According to DFT-HSE06, InO$_6$Sb$_3$ (No. 121) has a theoretical least direct gap of 3.31 eV. At the DFT-r2SCAN level, FeTcTi$_2$ (No. 225) shows a density of 7.43 g/cm³, an energy above competing phases of 6 meV/atom, a cohesive energy of 5.45 eV/atom and a states at Fermi level of 0.47 per eV per atom. At the r2SCAN+rVV10 level, a (112)-oriented surface of Be$_2$SeTe (No. 115) shows an ionization potential of 5.75 eV. According to DFT-r2SCAN, Ge$_3$Nb$_{12}$Pt (No. 202) has an energy of formation of -0.37 eV per atom. At the r2SCAN+rVV10 level, CoTe$_5$ (No. 164) shows an energy of formation of 0.01 eV per atom. According to HSE06, on the structure from r2SCAN, of the electrons alone, at long wavelengths, GdFeO3 (No. 62) has a birefringence in HSE06 of 0.039 and a refractive index in HSE06 of 2.264. According to DFT-HSE06, HfO$_9$Ta$_2$Zr (No. 6) has a theoretical least direct gap of 5.01 eV, a density of 7.09 g/cm³ and an energy above competing phases of 6 meV/atom. At the DFT-r2SCAN level, CaCu$_2$H$_6$Na (No. 123) shows a density of 3.69 g/cm³, an energy above competing phases of 13 meV/atom, a cohesive energy of 2.75 eV/atom and a states at Fermi level of 0.10 per eV per atom.